Computed values

| crystal | system | theory | remark | result |
|---|---|---|---|---|
| second intermediate in the aqueous cleavage of the Si-Si bond of SiF$_3$-SiH$_2$OH (a cluster model of silicon) by OH⁻ | 3 further explicit waters, etchant at 1 mol/L, associative path; at this point: with the bond broken and a new group on the center | ωB97M-V/SMD//B3LYP-D4 | - | IAO atomic charge at the Si centre 2.00 e; partial charge on the leaving silicon from intrinsic atomic orbital analysis 0.14 e |
| a bilayer of SnSSe (S-Sn-Se from the bottom) sliding from AbC AcB to AbC BaC stacking | sites lettered from the bottom, anions in capitals | HSE06-D3(BJ) on r²SCAN+rVV10 geometries | not checked against measurements | electrostatic potential step change (top − bottom, in vacuum) -25.6 mV; switchable 2D polarisation (half the magnitude of the change in vertical dipole per unit area) 0.113 pC/m |